Simulation summary

Task: estimate the r2SCAN+rVV10 result for the Sr₆S₅Se (0 1 0) surface in C2/m, #12 (6.4 Å film).
Answer: surface energy γ 1.1 J/m²

Task: estimate the SevenNet-l3i5+D3(BJ) (machine-learned potential) result for the Sr₄O₃F₂ (0 1 0) surface in C2/m, #12 (7.2 Å film).
Answer: surface energy γ 1.1 J/m²

Q: What does SCAN+rVV10 give for the Cu3Au-type MgPt₃ (1 1 1) surface (9.0 Å film) (remark: doubtful: it includes the strain energy of another functional's geometry)?
A: The surface energy γ is 2.0 J/m².

Q: What does DFT-LDA give for a (0 0 1)-oriented surface of Ti-Nb compound Ti₂Nb in I4/mmm, #139 (13.1 Å film) (remark: doubtful: it includes the strain energy of another functional's geometry)?
A: The surface energy γ is 1.9 J/m².

Task: estimate the GGA-PBEsol result for the InGa₄P₄As (0 1 0) surface in Cm, #8 (5.9 Å film).
Answer: surface energy γ 0.8 J/m²

Q: What does DFT-LDA give for a (0 1 0)-oriented surface of lapieite (CuNiSbS₃) (11.1 Å film) (remark: doubtful: it includes the strain energy of another functional's geometry)?
A: The surface energy γ is 0.8 J/m².

Q: What does HISS+SOC give for a (1 1 0)-oriented surface of gallium tin telluride (Ga₂SnTe) in I4̄2d, #122 (13.1 Å film) (remark: doubtful: it includes the strain energy of another functional's geometry)?
A: The surface energy γ is 0.5 J/m².

Task: estimate the PBEsol+D3(BJ) result for a (112̄0)-oriented surface of calcium lanthanum bismuth oxide (Ca₂LaBiO₆) in R3̄, #148 (12.0 Å film) (remark: doubtful: it includes the strain energy of another functional's geometry).
Answer: surface energy γ 1.3 J/m²

Task: estimate the GGA-PBEsol result for a (0 1 0)-oriented surface of tungsten molybdenum vanadium oxide (W₂MoVO₈) in Cmmm, #65 (3.4 Å film).
Answer: surface energy γ 1.3 J/m²

Q: What does r2SCAN+SOC give for a (1 0 0)-oriented surface of Ca-Au-Cd compound CaAu₄Cd₂ in I4/mmm, #139 (3.5 Å film) (remark: doubtful: it includes the strain energy of another functional's geometry)?
A: The surface energy γ is 1.1 J/m².

Task: estimate the r²SCAN result for the SrZrPI (112̄0) surface in R3m, #160 (4.0 Å film).
Answer: surface energy γ 0.7 J/m²

Q: What does SevenNet-0 (machine-learned potential) give for a (1 1 0)-oriented surface of magnesium zinc oxide (Mg₅ZnO₆) in P4̄m2, #115 (4.0 Å film)?
A: The surface energy γ is 1.0 J/m².

Q: What does r²SCAN give for a (0001)-oriented surface of lanthanum palladium phosphide (La₂Pd₆P) in R3̄m, #166 (17.0 Å film)?
A: The surface energy γ is 1.0 J/m².

Task: estimate the DFT-LDA result for the face-centered cubic Zr (1 1 0) surface (7.9 Å film) (remark: doubtful: it includes the strain energy of another functional's geometry).
Answer: surface energy γ 1.9 J/m²
In the lab, Zr (α (hcp), P63/mmc) shows a mean surface energy of 1.9 J/m².

Task: estimate the GGA-PBEsol result for a (0 1 0)-oriented surface of cesium silver copper oxide (Cs₂AgCuO₄) in Amm2, #38 (5.2 Å film).
Answer: surface energy γ 0.1 J/m²

Task: estimate the SevenNet-l3i5 (machine-learned potential) result for the BaCuBSe₃ (1 0 0) surface in C2/m, #12 (10.3 Å film).
Answer: surface energy γ 0.2 J/m²

Q: What does r²SCAN give for the (10-10) surface of Au3Ag3Ga in P63/m (13.1 Å film) (remark: doubtful: it includes the strain energy of another functional's geometry)?
A: The surface energy γ is 0.8 J/m².

Q: What does r²SCAN give for a (1 1 0)-oriented surface of iron chromium selenide (FeCr₂Se₄) in C2/m, #12 (6.8 Å film) (remark: doubtful: it includes the strain energy of another functional's geometry)?
A: The surface energy γ is 0.7 J/m².

Q: What does r2SCAN+rVV10 give for a (1 1 0)-oriented surface of Sc-Ni-Ga compound Sc₃Ni₂Ga in P4/mmm, #123 (11.2 Å film)?
A: The surface energy γ is 1.6 J/m².

Q: What does r²SCAN give for the Ag₂GeTe₃ (0 1 0) surface in Cmc2₁, #36 (3.8 Å film)?
A: The surface energy γ is 0.2 J/m².

Task: estimate the BLYP result for the (110) surface of MgZnS2 in I-42d (7.8 Å film) (remark: doubtful: it includes the strain energy of another functional's geometry).
Answer: surface energy γ 0.4 J/m²

Task: estimate the BLYP+D3 result for a (1 0 0)-oriented surface of silver copper sulfide (AgCuS) in Pnma, #62 (11.9 Å film) (remark: doubtful: it includes the strain energy of another functional's geometry).
Answer: surface energy γ 1.5 J/m²

Task: estimate the MACE-MPA-0 (machine-learned potential) result for a (1 1 0)-oriented surface of Ta-Nb-Cr-Ru compound TaNbCrRu in P4mm, #99 (10.9 Å film).
Answer: surface energy γ 2.2 J/m²

Q: What does r²SCAN give for a (101̄0)-oriented surface of Nb-Co-Al compound Nb₂CoAl₃ in P6₃/mmc, #194 (13.3 Å film)?
A: The surface energy γ is 2.1 J/m².

Task: estimate the r²SCAN result for the (11-20) surface of HfMoN2 in P-6m2 (4.4 Å film).
Answer: surface energy γ 2.5 J/m²

Task: estimate the mBEEF result for the (101) surface of FeIr3Ga2 in P4/mmm (11.4 Å film) (remark: doubtful: it includes the strain energy of another functional's geometry).
Answer: surface energy γ 2.4 J/m²

Q: What does r²SCAN give for a (1 0 0)-oriented surface of calcium rhodium antimonide (CaRhSb₂) in P4/nmm, #129 (4.3 Å film)?
A: The surface energy γ is 0.7 J/m².

Q: What does r2SCAN+D3(BJ)-ATM give for a (112̄0)-oriented surface of vanadium aluminum carbide (V₂AlC) in R3m, #160 (7.2 Å film)?
A: The surface energy γ is 3.2 J/m².

Q: What does r²SCAN give for a (0 1 0)-oriented surface of yttrium scandium indium nitride (Y₃Sc₂InN₆) in Cmmm, #65 (7.1 Å film)?
A: The surface energy γ is 1.2 J/m².

Task: estimate the HSE03 result for a (101̄0)-oriented surface of Hf-Cu-Al compound HfCu₂Al in P6₃/mmc, #194 (3.6 Å film) (remark: doubtful: it includes the strain energy of another functional's geometry).
Answer: surface energy γ 2.2 J/m²

Task: estimate the PBEsol+D3(BJ) result for the wurtzite-derived Mg₂SbN₃ (1 1 0) surface (10.2 Å film) (remark: doubtful: it includes the strain energy of another functional's geometry).
Answer: surface energy γ 2.1 J/m²

Q: What does MACE-MPA-0 (machine-learned potential) give for the Cu₂HgGeS₃Se (0 1 0) surface in Cm, #8 (11.7 Å film)?
A: The surface energy γ is 0.4 J/m².